DFT (r2SCAN) predicts that the 24 In atoms in InGaZnO4 (amorphous, quench rate = 3 K/ps) (no defects, quench #4) (remark: not checked against measurements; a learned potential made the glass) has a mean initial-state In 1s BE shift of the 4 atoms with 5 O nearest neighbors (vs. the overall In mean) of 0.18 eV and a mean initial-state In 1s BE shift of the 20 atoms with 6 O nearest neighbors (vs. the overall In mean) of -0.04 eV.